First-principles data

r²SCAN on HSE06 geometries gives Ti on Ga's site in zinc-blende GaAs (F-43m) (charge -1, spin 1, about Td symmetry) a sum of As atomic spin populations of 0.16 electrons, a sum of Ga atomic spin populations of 0.20 electrons and a sum of Ti atomic spin populations of 1.64 electrons.

r²SCAN on HSE06 geometries gives a defect pair of an O-site vacancy and an As atom occupying a Ge lattice site (V_O–As_Ge) in rutile GeO2 (P4_2/mnm, tetragonal) (0 charge state, S = 1/2, symmetry close to Cs) (remark: this charge is never the stable one) a sum of As atomic spin populations of 0.08 electrons, a sum of Ge atomic spin populations of 0.45 electrons and a sum of O atomic spin populations of 0.47 electrons.

HSE06 predicts that a defect pair of a Mg atom occupying a Si lattice site and an As atom occupying a Si lattice site (Mg_Si–As_Si) in 4H-SiC (4H host, +1 charge state, spin-1 center at hexagonal and quasi-cubic Si sites, symmetry close to Cs) has a sum of As atomic spin populations of 0.00 electrons, a sum of C atomic spin populations of 1.85 electrons, a sum of Mg atomic spin populations of 0.10 electrons and a sum of Si atomic spin populations of 0.05 electrons.